Computed values

- YTiTaO6 in Cm: r2SCANh (remark: without LO-TO splitting) ω_max(Γ) 833 1/cm
- O13 S1 Ti5 in P1̄, triclinic: HSE (remark: without LO-TO splitting) ω_max(Γ) 1432 1/cm
- ordered ScTa₀.₁Nb₀.₉O₄ in C2, monoclinic: r²SCAN (remark: without LO-TO splitting) ω_max(Γ) 838 1/cm
- Ti3Po2O10 in P-1: HSE (remark: without LO-TO splitting) ω_max(Γ) 819 1/cm
- F21 Hf3 Lu1 Zn3 in C2/c, monoclinic: r²SCAN (remark: without LO-TO splitting) ω_max(Γ) 657 1/cm
- monoclinic MgWO₄: r2SCAN+U (remark: without LO-TO splitting) ω_max(Γ) 920 1/cm; vs observed: highest zone-centre phonon 916.8 cm⁻¹ (wolframite, 298 K, highest Raman-active mode, Ag; infrared modes not listed, Raman spectroscopy)
- Bi3 Br1 S4 in C2/m, monoclinic: r²SCAN (remark: without LO-TO splitting) ω_max(Γ) 293 1/cm
- Ac1 As1 in Fm3̄m, cubic: HSEsol (remark: without LO-TO splitting) ω_max(Γ) 102 1/cm
- Ge2 Ni1 O36 Sr18 Ti6 in Fmmm, orthorhombic: r²SCAN (remark: without LO-TO splitting) ω_max(Γ) 809 1/cm
- As1 Br1 Te1 in R3m, rhombohedral: HSE06+D3 (remark: without LO-TO splitting) ω_max(Γ) 251 1/cm
- Gd3Y13O24 in P1: r²SCAN (remark: without LO-TO splitting) ω_max(Γ) 587 1/cm
- fergusonite YNbO4 in C2/c: HSEsol (remark: without LO-TO splitting) ω_max(Γ) 839 1/cm; vs observed: highest zone-centre phonon 815 cm⁻¹ (M fergusonite (monoclinic), powder, Raman-active modes only, Raman spectroscopy)
- F6 K5 Mn1 Nb1 O5 Zr1 in P4, tetragonal: PBEsol+U (remark: without LO-TO splitting) ω_max(Γ) 859 1/cm
- O2 Ti1 in P321, trigonal: HSE (remark: without LO-TO splitting) ω_max(Γ) 851 1/cm; vs observed: O2 Ti1 (rutile, P42/mnm): highest zone-centre phonon 826 cm⁻¹ (single crystal, B2g mode)
- Lu1 O6 Ra2 Ta1 in P3̄m1, trigonal: PBE0 (remark: without LO-TO splitting) ω_max(Γ) 845 1/cm
- TaO(AsO4) in Pnma: HSE (remark: without LO-TO splitting) ω_max(Γ) 1097 1/cm